Q: What does PBEsol ΔSCF on r²SCAN+rVV10 geometries give for a surface Co atom (bonded to 7 Si, and to N of the adsorbate; 0.2 Å below the adsorbate-free surface's top heavy atom) beside intact adsorbed N2 on bare CoSi2(111), ending in a Si-Co-Si trilayer (coverage 0.91 per nm²) (remark: its lab check passed, but had no case like this)?
A: The XPS chemical shift of Co 2p3/2 from the substrate component is 0.13 eV.

Task: estimate the r²SCAN ΔSCF on r²SCAN+rVV10 geometries result for a surface Co atom (bonded to H and 9 Co; level with the adsorbate-free surface's top heavy atom; one of 2 alike) beside reacted MeSH (split into CH3S (on Co) and H (on Co)) on bare Co(0001) (coverage 1.19 per nm²) (remark: its lab check passed, but had no case like this; other products may be lower; about the mean of a spin-split line).
Answer: XPS chemical shift of Co 2p3/2 from the substrate component -0.03 eV, Co 2p3/2 core-level shift excluding final-state screening, relative to the same line of the substrate -0.05 eV and ΔBE_final(Co 2p3/2) vs. substrate peak 0.02 eV